First-principles data

Al9Co2Ba (space group P6/mmm) by DFT-r2SCAN -> formation energy -0.42 eV/atom
Nb7TaLi8O24 (space group R3) by DFT-HSE06 -> formation energy -2.68 eV/atom
SnIn2O5 (space group Pnma) by DFT-HSE06 -> formation energy -1.57 eV/atom
Zn2HgCs2GeTe6 (space group C2/c) by DFT-r2SCAN -> formation energy -0.63 eV/atom
PbCa3Te4 (space group Pm-3m) by r2SCAN+rVV10 -> formation energy -1.56 eV/atom
ScGeTe3 (space group R-3) by r2SCAN+rVV10 -> formation energy -0.77 eV/atom
SnBeSiO5 (space group P2_1/m) by DFT-r2SCAN -> formation energy -2.44 eV/atom
ZrY2N3 (space group P-3m1) by DFT-r2SCAN -> formation energy -1.97 eV/atom
SrBaGe (space group Pnma) by DFT-r2SCAN -> formation energy -0.67 eV/atom
W3Ta (space group Immm) by DFT-r2SCAN -> formation energy -0.09 eV/atom
calcite-type aluminium orthoborate (space group R-3c) by DFT-r2SCAN -> formation energy -2.96 eV/atom
GaTaTi2H (space group P4/mmm) by DFT-r2SCAN -> formation energy -0.35 eV/atom
Bi2Mn3Sb (space group P6_3/mmc) by DFT-r2SCAN -> formation energy -0.10 eV/atom
Y3N2S (space group P-3m1) by DFT-r2SCAN -> formation energy -2.06 eV/atom
Ga3AsS3 (space group R3m) by r2SCANh -> formation energy -0.70 eV/atom
BeCd4Te5 (space group I-4m2) by r2SCAN+rVV10 -> formation energy -0.47 eV/atom
Mo3WSe2S6 (space group R3m) by HSE06+D3 -> formation energy -0.88 eV/atom
AlAuSiTe4 (space group I-4) by HSE06+D3 -> formation energy -0.19 eV/atom
tricobalt tetraselenide (space group C2/m) by r2SCAN+rVV10 -> formation energy -0.32 eV/atom; vs measured: Co0.75Se (alloy, γ): formation enthalpy = -71.4 kJ/mol (873 K result recalculated to 298 K with estimated heat capacity, isopiestic vapour pressure)
Al2BeGeN4 (space group I-42m) by DFT-r2SCAN -> formation energy -1.16 eV/atom
Be4PtPd (space group P4/mmm) by DFT-r2SCAN -> formation energy -0.44 eV/atom
BaBe8As2P4 (space group Immm) by r2SCAN+rVV10 -> formation energy -0.45 eV/atom
tungstia (space group P2_1/c) by r2SCAN+U -> formation energy -2.20 eV/atom; vs measured: WO3 (monoclinic, P21/c): formation enthalpy = -842.7 kJ/mol (298 K)
Sc4InSe6 (space group Cmcm) by DFT-r2SCAN -> formation energy -1.68 eV/atom
SnRhHfLi (space group F-43m) by r2SCAN+rVV10 -> formation energy -0.78 eV/atom
EuO (space group Fm-3m) by DFT-r2SCAN -> formation energy -3.03 eV/atom; vs measured: formation enthalpy = -592 kJ/mol (298 K)
AlGaTc2Si2 (space group P4mm) by DFT-r2SCAN -> formation energy -0.60 eV/atom
NbZrMnK5O5F6 (space group P4) by r2SCAN+U+rVV10 -> formation energy -3.07 eV/atom
CaV4O11 (space group Cmcm) by DFT-r2SCAN -> formation energy -2.65 eV/atom
TiGe7O16 (space group Cmmm) by DFT-HSE06 -> formation energy -1.87 eV/atom
Cr3CN2 (space group P-62m) by DFT-r2SCAN -> formation energy -0.36 eV/atom
Sc4CuN4 (space group I4/mmm) by DFT-r2SCAN -> formation energy -1.82 eV/atom